First-principles data

GaAs (F-43m) with Sn on 6.25% of the As sites (1.4×10²¹ cm⁻³), periodic array of neutral dopants, at the undoped r2SCAN lattice, no spin-orbit coupling; LAK on r²SCAN geometries (remark: not checked against measurements); distance of EF below the VB edge (undoped host, equal number of holes, jellium countercharge) 0.340 eV
F-43m phase of ZnSe with As-for-Se substitution at 6.25% of the Se positions (doping level 1.4×10²¹ cm⁻³), regularly spaced neutral dopants, constrained to the pristine r2SCAN cell, no SO coupling; LAK on r²SCAN geometries (remark: not checked against measurements); rigid-band Fermi energy measured downward from the valence band edge of the dopant-free host at matched hole density 0.220 eV; DOS at the Fermi level in the rigid-band approximation (undoped host, same hole density) 9.7e+21 per eV per cm³
As-doped 2H-MoTe2 (P63/mmc) with 1% of Te sites substituted (2.6×10²⁰ cm⁻³), layered crystal in bulk form, neutral dopant superlattice, r2SCAN+rVV10 cell parameters of the undoped host, SOC excluded; LAK on r²SCAN+rVV10 geometries (remark: not checked against measurements; the sampled k-points may miss some valleys); distance of EF below the VB edge (undoped host, equal number of holes, jellium countercharge) 0.081 eV
BP (F-43m) with C on 1.56% of the P sites (6.7×10²⁰ cm⁻³), periodic array of neutral dopants, at the undoped r2SCAN lattice, no spin-orbit coupling; LAK on r²SCAN geometries (remark: not checked against measurements); Fermi level position below the valence band maximum 0.228 eV; energy difference between the conduction band edge and the Fermi level (Ec − EF) 1.980 eV